## Ca8PtN4 (F-43m, #216)
r2SCAN meta-GGA results
main component Vzz of the EFG tensor at Pt: 0.00 ×10²¹ V/m²
main component Vzz of the EFG tensor at N: -0.76 ×10²¹ V/m²
quadrupole asymmetry parameter for nitrogen: 0.00
magnitude of e²qQ/h at the N site: 0.377 MHz
frequency of the uppermost N NQR line: 0.282 MHz

## C14H10BrNO2 (P-1, #2)
r2SCAN meta-GGA results
r2SCAN gap without SOC: 3.80 eV